First-principles data

r2SCAN predicts that the Σ9 (111)/(-1-15)[1-10] asymmetric tilt grain boundary in fluorite CoSi2 has a shortest Co-Co distance of 2.35 Å, a shortest Co-Si distance of 2.19 Å and a shortest Si-Si distance of 2.41 Å.